Computed values

compound  case  functional  remark  Arrhenius activation energy of the reaction from the adsorbed state (400 °C) [eV]  log10 of the rate constant of the reaction from the adsorbed state in s⁻¹ (400 °C)
clean tungsten (110) surface  reaction MoCl5 → MoCl5* (between the inhibitors) at a full inhibitor layer of butanethiol (bound by BuSH → C4H9S* + ½ H2; 6.1 per nm²), less one molecule per cell,, 1.48 nm² cell, gas at 10 Pa  transition-state theory on rev-vdW-DF2//r2SCAN+rVV10  not checked against measurements; from a constrained structure, not a true saddle; the adsorbed precursor is ionized, so this holds only at about one per cell; the inhibitors move aside, over an unknown barrier; the reference layer relaxed to a lower form; the top may be a constrained point on the way into the layer; with estimated vibrations  0.82  6.0